DFT results

rev-vdW-DF2 gives RhF6 adsorbed on Rh(111) precovered with 6.0 CH3 per nm² (1.01 nm² cell) (remark: the search may have missed a lower arrangement of the layer) a shortest F-Rh distance (adsorbate F, surface Rh) of 2.08 Å and a maximum Rh–F bond distance in the adsorbate of 2.00 Å.
rev-vdW-DF2 gives adsorbed RhF6 on RhAl(110) (mixed Al/Rh termination, 15.8 Rh/nm² preadsorbed) (1.01 nm² surface supercell) (remark: the surface itself rearranges; the program warned about an electronic state) a shortest F-Rh distance (adsorbate F, surface Rh) of 2.04 Å and a maximum Rh–F bond distance in the adsorbate of 2.05 Å.